alpha-aluminum(III) oxide, nearest-neighbor Cl_O–Ca_Al pair, charge +2, spin 1, about C1 symmetry, nucleus: Cl with 3 Al at 2.14 to 2.25 Å and 1 Ca at 2.50 Å, part of the defect, 6.03 Å from the atom with the most spin by r²SCAN on HSE06 geometries → ³⁵Cl quadrupole coupling constant -13.0 MHz, Voronoi atomic spin population ρ 0.013 electrons
monoclinic zirconium(IV) oxide (space group P2₁/c, no. 14), nearest-neighbor Ge_Zr–Cl_O pair, charge 0, spin 1/2, on the O site with 3 Zr at a mean 2.09 Å, about C1 symmetry, nucleus: Cl with 1 Ge at 2.43 Å, 2 Zr at 2.44 to 2.53 Å and 2 O at 2.71 to 2.72 Å, part of the defect, 2.43 Å from the atom with the most spin by PBEsol on HSE06 geometries (remark: this charge is never the stable one) → ³⁵Cl quadrupole coupling constant -13.1 MHz, Voronoi atomic spin population ρ 0.093 electrons
4H-SiC (space group P63mc), Cl on C's site next to P on Si's site, 4H polytype, charge +1, spin 1/2, on the hexagonal site of C and the hexagonal site of Si, about Cs symmetry, nucleus: Cl with 3 Si at 2.20 to 2.46 Å, part of the defect, 2.46 Å from the atom with the most spin by HSE06 hybrid DFT → ³⁵Cl quadrupole coupling constant 22.4 MHz, quadrupolar asymmetry parameter η_Q 0.72, Voronoi atomic spin population ρ 0.021 electrons, s-orbital spin population in the atom's PAW sphere 0.007 electrons, site-projected net spin of p character (PAW sphere) 0.006 electrons, N_d↑ − N_d↓ in the atom's PAW sphere 0.003 electrons